- amorphous In-Ga-Zn-O (In:Ga:Zn = 2:1:3), Zn atom (bonded to 4 O; 3.93 Å from the defect) at an O vacancy holding two H (charge +2; as one H on metal and a hydroxyl; the missing O was bonded to 4 In; nearest metals In at 2.2 Å, In at 2.2 Å, In at 2.5 Å, Zn at 3.0 Å and In at 3.1 Å): LAK on r2SCAN geometries (remark: such values missed their lab check; a learned potential made the glass; includes a lasting rearrangement of the glass) ⁶⁷Zn NQCC (C_Q) -12.6 MHz
- amorphous Ga-Zn oxide (Ga:Zn = 1:5), Zn atom (bonded to 5 O at 1.98 to 2.29 Å), defect-free, quenched sample 6: LAK on r2SCAN geometries (remark: such values missed their lab check; a learned potential made the glass) ⁶⁷Zn NQCC (C_Q) 16.3 MHz
- amorphous Ga-Zn-O with Ga:Zn = 1:1, Zn atom (bonded to 4 O; 3.48 Å from the defect) at interstitial H (charge -1; as a hydroxyl; nearest metals Ga at 2.5 Å, Zn at 2.6 Å, Zn at 2.8 Å, Zn at 2.8 Å and Ga at 3.1 Å): LAK on r2SCAN geometries (remark: such values missed their lab check; a learned potential made the glass; metals trap two of the electrons; includes a lasting rearrangement of the glass) ⁶⁷Zn NQCC (C_Q) 28.6 MHz
- amorphous In-Zn-O with In:Zn = 1:3, Zn atom (bonded to 4 O at 1.90 to 2.13 Å), quenched sample no. 5, free of defects: r2SCAN with semicore states (remark: such values missed their lab check; a learned potential made the glass) ⁶⁷Zn NQCC (C_Q) 25.6 MHz
- amorphous In-Zn-O with In:Zn = 1:5, Zn atom (bonded to 4 O; 3.10 Å from the defect) at interstitial H (charge -1; as H on metal; nearest metals Zn at 1.7 Å, Zn at 1.7 Å, Zn at 2.9 Å, Zn at 3.1 Å and Zn at 3.2 Å): LAK on r2SCAN geometries (remark: such values missed their lab check; a learned potential made the glass; usually not the lowest form at this charge) ⁶⁷Zn NQCC (C_Q) 22.5 MHz
- amorphous In-Ga-Zn-O (In:Ga:Zn = 1:3:6), Zn atom (neighbours O at 1.86, 1.95 and 2.05 Å; H at 1.67 Å; nearest metal Zn at 2.72 Å; 1.67 Å from the defect) at interstitial H (charge -1; as H on metal; nearest metals Zn at 1.7 Å, Ga at 1.9 Å, Zn at 2.1 Å, Ga at 2.4 Å and Zn at 2.9 Å): HSE06 on r2SCAN geometries (remark: such values missed their lab check; a learned potential made the glass; usually not the lowest form at this charge) ⁶⁷Zn NQCC (C_Q) -25.4 MHz, EFG asymmetry parameter η 0.23
- amorphous Ga-Zn-O with Ga:Zn = 1:2, Zn atom (bonded to 4 O; 3.77 Å from the defect) at an O vacancy (charge 0; the missing O was bonded to 3 Ga; nearest metals Ga at 1.4 Å, Ga at 1.7 Å, Ga at 2.4 Å, Zn at 3.4 Å and Zn at 3.7 Å): r2SCAN (remark: such values missed their lab check; a learned potential made the glass; includes a lasting rearrangement of the glass) ⁶⁷Zn NQCC (C_Q) -14.1 MHz, EFG asymmetry parameter η 0.74
- amorphous In-Ga-Zn-O (In:Ga:Zn = 5:1:6), Zn atom (bonded to 4 O; 3.90 Å from the defect) at an O vacancy with one H 3.3 Å away (charge -1; as H on metal; the missing O was bonded to 2 In and 2 Zn; the metals nearest to the vacant site are In at 1.6 Å, Zn at 1.8 Å, Zn at 2.0 Å, Zn at 2.3 Å and Zn at 3.6 Å): r2SCAN (remark: such values missed their lab check; a learned potential made the glass; it may ionize in a larger cell; metals trap two of the electrons, and in HSE06 such forms are almost never as stable as charge +1) ⁶⁷Zn NQCC (C_Q) -17.2 MHz, EFG asymmetry parameter η 0.24
- amorphous In-Zn-O with In:Zn = 1:1, Zn atom (bonded to 5 O at 1.98 to 2.17 Å), quenched sample no. 6, free of defects: LAK on r2SCAN geometries (remark: such values missed their lab check; a learned potential made the glass) ⁶⁷Zn NQCC (C_Q) 21.8 MHz
- amorphous Ga-Zn oxide (Ga:Zn = 2:1), Zn atom (bonded to 4 O at 1.98 to 2.02 Å), defect-free, quenched sample 7: r2SCAN with semicore states (remark: such values missed their lab check; a learned potential made the glass) ⁶⁷Zn NQCC (C_Q) 12.5 MHz
- amorphous In-Zn oxide (In:Zn = 1:2), Zn atom (bonded to 4 O; 3.41 Å from the defect) at an O vacancy holding two H (charge 0; as two H on metals; the missing O was bonded to 1 In and 3 Zn; nearest metals Zn at 1.8 Å, In at 1.8 Å, Zn at 2.2 Å, Zn at 2.7 Å and In at 3.2 Å): LAK on r2SCAN geometries (remark: such values missed their lab check; a learned potential made the glass) ⁶⁷Zn NQCC (C_Q) 15.7 MHz
- amorphous Ga-Zn oxide (Ga:Zn = 5:1), Zn atom (bonded to 4 O; to 5 O without the defect; 3.94 Å from the defect) at an O vacancy with one H 2.2 Å away (charge -1; as H on metal; the missing O was bonded to 2 Ga and 1 Zn; the metals nearest to the vacant site are Ga at 1.4 Å, Ga at 1.6 Å, Zn at 2.4 Å, Ga at 2.7 Å and Zn at 3.1 Å): HSE06 on r2SCAN geometries (remark: such values missed their lab check; a learned potential made the glass; metals trap two of the electrons) ⁶⁷Zn NQCC (C_Q) -28.5 MHz
- amorphous In-Zn oxide (In:Zn = 2:1), Zn atom (neighbours O at 1.88, 1.91, 2.03 and 2.17 Å; nearest metal In at 3.05 Å; 3.6 Å from the defect) at an O vacancy (charge +2; the missing O was bonded to 3 In; nearest metals In at 2.1 Å, In at 2.5 Å, In at 2.8 Å, Zn at 3.0 Å and Zn at 3.3 Å): LAK on r2SCAN geometries (remark: such values missed their lab check; a learned potential made the glass; includes a lasting rearrangement of the glass; the sign means little, as η is near 1) ⁶⁷Zn NQCC (C_Q) 27.4 MHz, EFG asymmetry parameter η 0.90
- amorphous In-Ga-Zn-O (In:Ga:Zn = 1:1:4), Zn atom (bonded to 5 O; 3.77 Å from the defect) at an O vacancy with one H 3.4 Å away (charge -1; as H on metal; the missing O was bonded to 1 Ga and 2 Zn; the metals nearest to the vacant site are Zn at 1.6 Å, Zn at 1.7 Å, Zn at 2.1 Å, Zn at 2.2 Å and Zn at 3.3 Å): LAK on r2SCAN geometries (remark: such values missed their lab check; a learned potential made the glass; it may ionize in a larger cell; metals trap two of the electrons, and in HSE06 such forms are almost never as stable as charge +1; includes a lasting rearrangement of the glass) ⁶⁷Zn NQCC (C_Q) 19.6 MHz
- amorphous In-Ga-Zn-O (In:Ga:Zn = 3:1:2), Zn atom (bonded to 4 O; 3.39 Å from the defect) at an O vacancy (charge +2; the missing O was bonded to 1 In, 2 Ga and 1 Zn; nearest metals Zn at 2.2 Å, Ga at 2.3 Å, Ga at 2.4 Å, In at 2.5 Å and Zn at 3.4 Å): HSE06 on r2SCAN geometries (remark: such values missed their lab check; a learned potential made the glass) ⁶⁷Zn NQCC (C_Q) 30.0 MHz
- amorphous In-Ga-Zn-O (In:Ga:Zn = 5:1:3), Zn atom (neighbours O at 2.03, 2.06, 2.08 and 2.13 Å; H at 1.68 Å; nearest metal In at 2.88 Å; 1.68 Å from the defect) at interstitial H (charge -1; as H on metal; nearest metals Zn at 1.7 Å, In at 1.9 Å, In at 2.7 Å, In at 3.3 Å and Ga at 3.3 Å): r2SCAN (remark: such values missed their lab check; a learned potential made the glass; usually not the lowest form at this charge) ⁶⁷Zn NQCC (C_Q) 16.0 MHz, EFG asymmetry parameter η 0.55
- a-InGaZnO4 at a low density of 5.24 g/cm³, Zn atom (bonded to 4 O; 3.41 Å from the defect) at interstitial H (charge +1; as a hydroxyl; nearest metals Zn at 2.5 Å, Zn at 2.6 Å, Ga at 3.3 Å, Zn at 3.4 Å and In at 3.4 Å): LAK on r2SCAN geometries (remark: such values missed their lab check; a learned potential made the glass; includes a lasting rearrangement of the glass) ⁶⁷Zn NQCC (C_Q) 29.6 MHz
- amorphous In-Ga-Zn-O (In:Ga:Zn = 1:2:1), Zn atom (bonded to 4 O; 2.90 Å from the defect) at interstitial H (charge -1; as H on metal; nearest metals Ga at 1.6 Å, Zn at 2.6 Å, Ga at 2.8 Å, Zn at 2.9 Å and In at 3.0 Å): r2SCAN (remark: such values missed their lab check; a learned potential made the glass; usually not the lowest form at this charge; includes a lasting rearrangement of the glass) ⁶⁷Zn NQCC (C_Q) 12.2 MHz, EFG asymmetry parameter η 0.82